{"formula": "C16H4F10N4", "sg": "P-1", "case": "at 1 GPa", "xc": "r2SCAN+rVV10", "remark": "doubtful", "directionally averaged hole effective mass (harmonic mean) [m_e]": 2.280}
{"formula": "CIN", "sg": "Pmmn", "xc": "r2SCAN+D3(BJ)", "remark": "doubtful", "directionally averaged hole effective mass (harmonic mean) [m_e]": 1.182}
{"formula": "K2AgAuO2", "sg": "C2/m", "xc": "EV93", "remark": "doubtful", "directionally averaged hole effective mass (harmonic mean) [m_e]": 0.804}
{"formula": "Rb2LaReN4", "sg": "I-4", "xc": "vdW-DF3-opt2", "remark": "doubtful", "directionally averaged hole effective mass (harmonic mean) [m_e]": 2.656}
{"formula": "KLaRu2O6", "sg": "C2/m", "xc": "r2SCAN meta-GGA", "remark": "doubtful", "directionally averaged hole effective mass (harmonic mean) [m_e]": 3.281}
{"formula": "Pb2Ti4O9F2", "sg": "C2/m", "case": "+1% (010) biaxial strain", "xc": "r2SCAN meta-GGA", "directionally averaged hole effective mass (harmonic mean) [m_e]": 2.563, "strain energy per atom [meV/atom]": 1.180, "average in-plane stress (σ_xx + σ_yy)/2 (tensile > 0) [GPa]": 1.861}
{"formula": "Sr4CaS5", "sg": "I4/mmm", "xc": "TASK", "directionally averaged hole effective mass (harmonic mean) [m_e]": 0.650}
{"formula": "Rb2TeCl4Br2", "sg": "I4/mmm", "case": "[110] axis strained uniaxially by -0.8%", "xc": "r2SCAN meta-GGA", "directionally averaged hole effective mass (harmonic mean) [m_e]": 1.335, "strain energy per atom [meV/atom]": 0.139, "uniaxial stress (tension positive) [GPa]": -0.121}
{"formula": "BeTe", "sg": "F-43m", "case": "+1.6% biaxial strain in the (111) plane, other dimensions held", "xc": "mBJ", "directionally averaged hole effective mass (harmonic mean) [m_e]": 0.344}
{"formula": "C6HBr2N3O6", "sg": "C2", "case": "at 1.5 gigapascals", "xc": "rVV10", "remark": "doubtful", "directionally averaged hole effective mass (harmonic mean) [m_e]": 2.332}
{"formula": "Ca3YNP2", "sg": "Immm", "case": "[001] axis strained uniaxially by -0.75%", "xc": "r2SCAN meta-GGA", "directionally averaged hole effective mass (harmonic mean) [m_e]": 0.305, "strain energy per atom [meV/atom]": 0.580, "uniaxial stress (tension positive) [GPa]": -1.047}
{"formula": "chalcopyrite CuAlS2", "case": "[100], [001] shear strain component = +2.25%", "xc": "PBEsol+D3(BJ)", "directionally averaged hole effective mass (harmonic mean) [m_e]": 0.739, "experimental value": "unstrained CuAlS2 (I-42d): hole mass 1.1 m_e (single crystal, heavy holes, topmost valence band V1, from exciton translation mass 1.0-1.3, exciton reflectivity analysis)"}
{"formula": "NaMg2AlSeS3", "sg": "Cm", "case": "+1% (010) biaxial strain", "xc": "r2SCAN meta-GGA", "remark": "doubtful", "directionally averaged hole effective mass (harmonic mean) [m_e]": 1.857}
{"formula": "C6H2B2Cl2O4", "sg": "P-1", "xc": "r2SCAN+D3(BJ)-ATM", "remark": "doubtful", "directionally averaged hole effective mass (harmonic mean) [m_e]": 2.101}
{"formula": "CsBrF6", "sg": "R-3m", "case": "[0001] axis strained uniaxially by +1.5%", "xc": "r2SCAN meta-GGA", "remark": "doubtful", "directionally averaged hole effective mass (harmonic mean) [m_e]": 5.653}
{"formula": "Ag2HgSiS4", "sg": "Pmn21", "xc": "r2SCAN meta-GGA", "directionally averaged hole effective mass (harmonic mean) [m_e]": 0.867, "median of the energy distribution of optical transitions [eV]": 5.567}
{"formula": "C2Cl4N3As", "sg": "Cmcm", "xc": "rVV10", "remark": "doubtful", "directionally averaged hole effective mass (harmonic mean) [m_e]": 1.731}
{"formula": "Mg2Zn2SiGeO8", "sg": "Cm", "xc": "TPSS", "remark": "doubtful", "directionally averaged hole effective mass (harmonic mean) [m_e]": 3.366}
{"formula": "C32H30O8S2", "sg": "P-1", "case": "at 2 gigapascals", "xc": "rev-vdW-DF2", "remark": "doubtful", "directionally averaged hole effective mass (harmonic mean) [m_e]": 6.057}
{"formula": "C4H5N3Se", "sg": "P-1", "xc": "rVV10", "remark": "doubtful", "directionally averaged hole effective mass (harmonic mean) [m_e]": 3.907}
{"formula": "Cd3MgS2Te2", "sg": "R3m", "xc": "MS0", "directionally averaged hole effective mass (harmonic mean) [m_e]": 0.295}
{"formula": "KTaO3", "sg": "Pm-3m", "case": "+1% biaxial strain in (110), no Poisson relaxation", "xc": "r2SCAN-L", "directionally averaged hole effective mass (harmonic mean) [m_e]": 1.584, "strain energy per atom [meV/atom]": 3.248, "average in-plane stress (σ_xx + σ_yy)/2 (tensile > 0) [GPa]": 4.634}
{"formula": "AlO", "sg": "Imm2", "xc": "TASK", "directionally averaged hole effective mass (harmonic mean) [m_e]": 1.215}
{"formula": "S", "sg": "P21/c", "case": "at 2 GPa", "xc": "GLLB-SC", "directionally averaged hole effective mass (harmonic mean) [m_e]": 1.314}
{"formula": "Li7SbO6", "sg": "R3", "xc": "mBJ", "remark": "doubtful", "directionally averaged hole effective mass (harmonic mean) [m_e]": 7.569}
{"formula": "Mg2BeCd2HgS6", "sg": "Pm", "xc": "GGA-PBEsol", "directionally averaged hole effective mass (harmonic mean) [m_e]": 0.455}
{"formula": "YAl2GaN4", "sg": "Cmmm", "xc": "mTASK", "remark": "doubtful", "directionally averaged hole effective mass (harmonic mean) [m_e]": 0.593}
{"formula": "LiNbIrTl", "sg": "F-43m", "case": "keeping the LiNbIrAl lattice", "xc": "vdW-DF-C09", "directionally averaged hole effective mass (harmonic mean) [m_e]": 0.235, "isotropic shear modulus μ (Hill approximation) [GPa]": 81.62, "VRH Young's modulus [GPa]": 222.9, "second-order elastic constant C11 [GPa]": 335.5, "second-order elastic constant C12 [GPa]": 247.1}
{"formula": "LaClAt2", "sg": "R3m", "xc": "TASK", "directionally averaged hole effective mass (harmonic mean) [m_e]": 0.670}
{"formula": "Si2C3", "sg": "C2/m", "case": "[100] axis strained uniaxially by +1%", "xc": "PBEsol+D3(BJ)", "directionally averaged hole effective mass (harmonic mean) [m_e]": 0.425, "strain energy per atom [meV/atom]": 1.300, "uniaxial stress (tension positive) [GPa]": 4.183}
{"formula": "LiAlSe2", "sg": "I-42d", "xc": "SCAN", "directionally averaged hole effective mass (harmonic mean) [m_e]": 0.597}
{"formula": "La2SnCl2", "sg": "R-3m", "xc": "r2SCAN+D3(BJ)", "directionally averaged hole effective mass (harmonic mean) [m_e]": 0.636}